Calculated properties

1. ScFBrI [R3m, No. 160]: r²SCAN+rVV10 (remark: doubtful) effective mass of electrons 1.24 m_0
2. Ga4AlSb5 [Imm2]: MN15-L effective mass of electrons 0.14 m_0
3. Y3InO6 [R3, No. 146]: PBEsol effective mass of electrons 0.44 m_0
4. SrMg5Sb4 [P-3m1, No. 164]: HLE17 effective mass of electrons 0.37 m_0
5. ordered CaZn2STe0.5Se1.5 [C2, No. 5]: MGGAC effective mass of electrons 0.24 m_0
6. Ba2La2O2Se2S [C2/m, No. 12]: PBEsol effective mass of electrons 0.65 m_0
7. BaSrHgP2 [Cmc2_1, No. 36]: PBEsol effective mass of electrons 0.16 m_0
8. Si3Ge2Sn [Imm2, No. 44]: revTPSS (remark: doubtful: the gap is so narrow that the bands may be inverted) effective mass of electrons 0.26 m_0